First-principles data

S substituting for Al at the non-ground-state (metastable) Σ5 (310)[001] symmetric tilt boundary in θ-CuAl$_2$, substituting for Al 0.6 Å from the boundary plane, one solute atom per 0.91 nm²
functional: r²SCAN
remark: not checked against measurements; the solute relaxes over 1 Å off that site
segregation energy relative to a substitutional site in bulk CuAl$_2$ (negative = favorable segregation): -0.61 eV